DFT results

* monoclinic N<sub>2</sub>Te<sub>3</sub>Y<sub>4</sub> in C2/m: r2SCAN density ρ 5.57 g/cm^3, atomization energy per atom 5.43 eV atom⁻¹
* rhombohedral BaLi<sub>2</sub>Mg<sub>6</sub>O<sub>20</sub>Ti<sub>6</sub> in R-3: r²SCAN+U density ρ 3.96 g/cm^3, energy above the lowest-energy combination of other phases 64 meV per atom
* Na2SrGeSb2(PO4)6 in C2/c: PBEsol density ρ 3.66 g/cm^3
* Sc2HfGeSe6 in C2/m: r2SCAN density ρ 5.41 g/cm^3, atomization energy per atom 4.80 eV atom⁻¹
* Bi2S3 in R-3m: r2SCAN density ρ 6.25 g/cm^3, energy above the lowest-energy combination of other phases 26 meV per atom, atomization energy per atom 3.09 eV atom⁻¹; vs observed: Bi2S3 (Pnma): cohesive energy 1393.7 kJ/mol, or 2.8889 eV per atom (298 K, enthalpy of atomisation at 298.15 K); Bi2S3 (bismuthinite, stibnite type, Pnma): density 6.8081 g/cm³ (299 K, X-ray diffraction)
* hexagonal KPt<sub>2</sub> in P6/mmm: r²SCAN+rVV10 density ρ 9.20 g/cm^3, energy above the lowest-energy combination of other phases 418 meV per atom, atomization energy per atom 4.23 eV atom⁻¹, N(E<sub>F</sub>) 0.94 per eV per atom
* trigonal GaNi<sub>2</sub>Zn<sub>3</sub> in P-3m1: r2SCAN density ρ 8.55 g/cm^3, energy above the lowest-energy combination of other phases 84 meV per atom, atomization energy per atom 2.96 eV atom⁻¹, N(E<sub>F</sub>) 0.30 per eV per atom
* La3RhTe2 in I4/mmm: r²SCAN+rVV10 density ρ 6.73 g/cm^3, atomization energy per atom 5.35 eV atom⁻¹, N(E<sub>F</sub>) 0.68 per eV per atom
* orthorhombic Hf<sub>2</sub>O<sub>6</sub>Ti in Pbca: r2SCAN density ρ 8.47 g/cm^3, energy above the lowest-energy combination of other phases 45 meV per atom, atomization energy per atom 7.43 eV atom⁻¹
* tetragonal LiORb in P4/nmm: optB86b-vdW density ρ 3.92 g/cm^3, energy above the lowest-energy combination of other phases 18 meV per atom
* orthorhombic B<sub>3</sub>BeW<sub>3</sub> in Cmcm: r2SCAN density ρ 14.12 g/cm^3, energy above the lowest-energy combination of other phases 12 meV per atom, atomization energy per atom 6.97 eV atom⁻¹, N(E<sub>F</sub>) 0.29 per eV per atom
* Hf2ZrTiWC5 in P63mc: r2SCAN density ρ 10.59 g/cm^3, atomization energy per atom 7.74 eV atom⁻¹, N(E<sub>F</sub>) 0.11 per eV per atom
* tetragonal ReSi<sub>2</sub>V<sub>5</sub> in P4<sub>2</sub>/nnm: r2SCAN density ρ 8.02 g/cm^3, energy above the lowest-energy combination of other phases -41 meV per atom, atomization energy per atom 5.62 eV atom⁻¹, N(E<sub>F</sub>) 0.49 per eV per atom
* orthorhombic O<sub>2</sub>Zr in Pbcn: r2SCAN density ρ 5.48 g/cm^3, energy above the lowest-energy combination of other phases 41 meV per atom, atomization energy per atom 7.48 eV atom⁻¹; vs observed: O2Zr (monoclinic, P21/c): density 5.7 g/cm³; O2Zr (phase not stated): cohesive energy 7.573 eV per atom (heats of formation)
* monoclinic Be<sub>17</sub>Nb<sub>2</sub> in C2/m: r2SCAN density ρ 3.31 g/cm^3, energy above the lowest-energy combination of other phases 37 meV per atom, atomization energy per atom 4.25 eV atom⁻¹, N(E<sub>F</sub>) 0.19 per eV per atom; vs observed: Be17Nb2 (R-3m): density 3.276 g/cm³ (X-ray density)
* Ba2ThSb2O in Immm: r²SCAN+rVV10 density ρ 6.32 g/cm^3, energy above the lowest-energy combination of other phases 222 meV per atom, atomization energy per atom 4.98 eV atom⁻¹, N(E<sub>F</sub>) 0.02 per eV per atom
* NiAl2O4 in Imma: r²SCAN+U density ρ 4.43 g/cm^3, energy above the lowest-energy combination of other phases 61 meV per atom; vs observed: NiAl2O4 (Fd-3m): density 4.45 g/cm³ (293 K)
* trigonal C<sub>8</sub>H in P-3m1: r²SCAN+rVV10 density ρ 3.09 g/cm^3, energy above the lowest-energy combination of other phases 66 meV per atom, atomization energy per atom 7.08 eV atom⁻¹
* ThSi2 in I41/amd: r2SCAN density ρ 7.77 g/cm^3, energy above the lowest-energy combination of other phases 14 meV per atom, atomization energy per atom 5.71 eV atom⁻¹, N(E<sub>F</sub>) 0.68 per eV per atom; vs observed: density 7.96 g/cm³ (α)
* tetragonal As<sub>2</sub>MgNi<sub>2</sub> in I4/mmm: r²SCAN+rVV10 density ρ 6.38 g/cm^3, energy above the lowest-energy combination of other phases 165 meV per atom, atomization energy per atom 3.85 eV atom⁻¹, N(E<sub>F</sub>) 0.42 per eV per atom
* rhombohedral Ag<sub>2</sub>InO<sub>2</sub> in R-3m: r2SCAN density ρ 8.45 g/cm^3, energy above the lowest-energy combination of other phases 79 meV per atom, atomization energy per atom 3.68 eV atom⁻¹, N(E<sub>F</sub>) 0.09 per eV per atom
* Ni₇RhAs₇Se₈S in P1, no. 1: OFR2 density ρ 7.19 g/cm^3, N(E<sub>F</sub>) 0.56 per eV per atom
* InHf2ZrS6 in Cm: r²SCAN+rVV10 density ρ 5.36 g/cm^3, energy above the lowest-energy combination of other phases 30 meV per atom, atomization energy per atom 5.64 eV atom⁻¹, N(E<sub>F</sub>) 0.32 per eV per atom
* hexagonal N<sub>11</sub>Si<sub>9</sub> in P6/m: r2SCAN density ρ 2.77 g/cm^3, energy above the lowest-energy combination of other phases 122 meV per atom, atomization energy per atom 5.85 eV atom⁻¹
* orthorhombic GaMo<sub>3</sub>Si<sub>5</sub> in Fmm2: r2SCAN density ρ 6.73 g/cm^3, energy above the lowest-energy combination of other phases 41 meV per atom, atomization energy per atom 5.17 eV atom⁻¹, N(E<sub>F</sub>) 0.36 per eV per atom
* orthorhombic HfO<sub>5</sub>Sc<sub>2</sub> in Cmcm: r2SCAN density ρ 5.40 g/cm^3, energy above the lowest-energy combination of other phases 15 meV per atom, atomization energy per atom 7.40 eV atom⁻¹
* trigonal C<sub>2</sub>OPb<sub>2</sub>Ti<sub>4</sub> in P-3m1: r2SCAN density ρ 7.85 g/cm^3, atomization energy per atom 5.81 eV atom⁻¹, N(E<sub>F</sub>) 0.535 per eV per atom
* triclinic Be<sub>4</sub>S<sub>5</sub>SeZn<sub>2</sub> in P1: r²SCAN+rVV10 density ρ 3.44 g/cm^3, energy above the lowest-energy combination of other phases 37 meV per atom, atomization energy per atom 4.17 eV atom⁻¹
* rhombohedral C<sub>14</sub>GeHf<sub>21</sub>Sb<sub>10</sub>Sn<sub>3</sub>Tl in R3: r2SCAN density ρ 9.16 g/cm^3, atomization energy per atom 6.40 eV atom⁻¹, N(E<sub>F</sub>) 0.199 per eV per atom
* tetragonal LaS<sub>3</sub>Sb<sub>4</sub>Sc<sub>4</sub>Sr<sub>2</sub> in I4/mmm: r2SCAN density ρ 4.91 g/cm^3, energy above the lowest-energy combination of other phases 62 meV per atom, atomization energy per atom 4.70 eV atom⁻¹, N(E<sub>F</sub>) 0.16 per eV per atom
* MgRhCuSn in F-43m: r2SCAN density ρ 8.19 g/cm^3, energy above the lowest-energy combination of other phases 89 meV per atom, atomization energy per atom 3.90 eV atom⁻¹, N(E<sub>F</sub>) 0.39 per eV per atom
* cubic PdSe<sub>3</sub>Sr<sub>4</sub> in Pm-3m: r²SCAN+rVV10 density ρ 4.77 g/cm^3, energy above the lowest-energy combination of other phases 80 meV per atom, atomization energy per atom 4.40 eV atom⁻¹